First-principles data

## zirconia (ZrO2) [P4_2/nmc], (100) facet, slab thickness = 5.4 Å
DFT-PBEsol results
electron affinity: 2.2 eV
measured: ZrO2 (phase not stated): electron affinity = 2.07 eV

## TiSiC2 [P3m1], (11-20) facet, slab thickness = 8.1 Å
DFT-PBE results
electron affinity: 3.3 eV

## delta-GaSe [P63mc], sheet, 1 layer
PBE+D3(BJ) results
electron affinity: 3.8 eV
measured: GaSe (phase not stated): electron affinity = 3.35 eV

## Mo2WS6 [Cm], 2D sheet, number of layers: 1
optB88-vdW results
electron affinity: 4.2 eV

## HfZr3Se8 [P-3m1], sheet, 3 layers
r2SCAN+rVV10 results
electron affinity: 5.3 eV

## ordered In0.5Al0.5P0.25As0.75 [Cm], (010) facet, slab thickness = 6.1 Å
PBEsol+D3 results
electron affinity: 4.8 eV

## Al2ScInO6 [P2_1/c], (001) facet, slab thickness = 5.1 Å
DFT-r2SCAN results
electron affinity: 3.7 eV

## ordered In0.5Ga0.5S [P3m1], 2D sheet, number of layers: 1
PBE+D3(BJ) results
remark: doubtful
electron affinity: 4.5 eV

## antimony telluride (Sb2Te3) [R-3m], 2D sheet, number of layers: 1
PBEsol+D3(BJ) results
electron affinity: 4.0 eV

## delafossite CuGaO2 [R-3m], (11-20) surface, 5.9 Å film
B3LYP+D3(BJ) results
electron affinity: 3.3 eV

## zinc-blende cadmium telluride, (110) facet, slab thickness = 4.7 Å
DFT-HSE06 results
electron affinity: 3.2 eV
measured: CdTe (cubic, F-43m): electron affinity = 4.28 eV

## ordered W0.5Mo0.5O2, 2D sheet
TPSS results
electron affinity: 5.4 eV

## PbCdSeTe [P3m1], (11-20) facet, slab thickness = 9.2 Å
DFT-PBEsol results
electron affinity: 3.5 eV

## Zn2MgSe3 [Imm2], (010) facet, slab thickness = 6.1 Å
HSE06@PBE results
electron affinity: 3.6 eV

## orthorhombic tin monosulfide [Pnma], (010) facet, slab thickness = 6.0 Å
DFT-r2SCAN results
electron affinity: 4.3 eV
measured: SnS (Pnma): electron affinity = 3.65 eV (single crystal, 300 K, XPS and IPES)

## ordered BiSbSe0.5S0.5Te2, 2D sheet
DFT-PBE results
remark: doubtful
electron affinity: 4.9 eV

## SrGeMoO6 [P312], (11-20) facet, slab thickness = 5.2 Å
DFT-PBE results
electron affinity: 4.9 eV

## Al3As2Bi [I-4m2], (100) facet, slab thickness = 8.3 Å
LAK results
electron affinity: 4.0 eV

## ordered GaTe0.5Se0.5 [R3m], 2D sheet, 3L
rVV10 results
remark: doubtful
electron affinity: 4.3 eV

## In6Te2SSe3, 2D sheet
revPBE results
remark: doubtful
electron affinity: 4.2 eV

## BiSnSbS4, neutral Bi_Sb center in a sheet, cell size N_atoms = 28
DFT-PBEsol results
remark: doubtful
electron affinity: 5.2 eV

## SnGe3Te4 [Cm], (010) surface, 8.4 Å film
DFT-HSE06 results
electron affinity: 3.9 eV

## Cd3SeTe2 [Imm2], (010) facet, slab thickness = 20.2 Å
HSE06@PBE results
electron affinity: 4.2 eV

## ordered Ge0.5Si0.5O2 [Cmmm], (010) facet, slab thickness = 15.3 Å
DFT-PBE results
electron affinity: 5.3 eV